- TaNbRhCu (space group Pmmm, orthorhombic): r2SCAN electron occupation of the 5d subshell per tantalum atom 4.0, band center ε_5d − EF of occupied Ta states -2.48 eV, electron occupation of the 4d subshell per niobium atom 4.4, band center ε_4d − EF of occupied Nb states -2.42 eV, electron occupation of the 4d subshell per rhodium atom 8.2, band center ε_4d − EF of occupied Rh states -3.16 eV
- Ba2Sb2S5 (space group Ima2, orthorhombic): r2SCAN+rVV10 calculated Eg 1.1 eV